Calculated properties

clean Ru(0001) surface, reaction SiH2(NEt2)2 → SiH(NEt2)2* + H* (SiH2(NEt2)2 = bis(diethylamino)silane), 1.57 nm² supercell | RPBE//r²SCAN+rVV10 (remark: not checked against measurements) | final-state energy with products adsorbed, relative to reactants at infinite separation: -1.45 eV
the reaction MoF2* → MoF* + F* on Mo(111) | RPBE//rev-vdW-DF2 (remark: this method puts whole depositions too far uphill) | energy of reaction with all species adsorbed separately: 0.02 eV